Calculated properties

With PBE+D3(BJ), we obtain for Hf₂ZrS₅Te (P3m1, no. 156) a lattice constant a of 3.640 Å, a lattice constant c of 17.75 Å, a density of 6.002 g/cm³, a mean distance to the nearest neighbour of 2.578 Å, a shortest distance from S to its first shell of neighbours of 2.505 Å and a longest distance from S to its first shell of neighbours of 2.568 Å.

With PBE, we obtain for ordered Ge₀.₅Si₀.₅O₂ (P6₃, no. 173) ((0001)-plane biaxial strain: -1.5%) a lattice constant a of 5.054 Å, a lattice constant c of 8.991 Å, a density of 2.750 g/cm³, a mean distance to the nearest neighbour of 1.645 Å, a shortest distance from Si to its first shell of neighbours of 1.615 Å and a longest distance from Si to its first shell of neighbours of 1.635 Å.

With PBEsol, we obtain for ordered Si₀.₅Sn₀.₅ (Pmma, no. 51) ((100)-plane biaxial strain: -3.6%) a lattice constant a of 4.283 Å, a lattice constant b of 4.092 Å, a lattice constant c of 5.800 Å, a density of 4.795 g/cm³, a mean distance to the nearest neighbour of 2.478 Å and a shortest distance from Si to its first shell of neighbours of 2.419 Å.

Calculations on FePtNi₂ (P-6m2, no. 187) (-1.2% uniaxial deformation along [1-100]) with PBE yield a lattice constant a of 2.615 Å, a lattice constant c of 8.405 Å, a density of 12.18 g/cm³, a mean distance to the nearest neighbour of 2.515 Å, a shortest distance from Fe to its first shell of neighbours of 2.482 Å and a longest distance from Fe to its first shell of neighbours of 2.649 Å.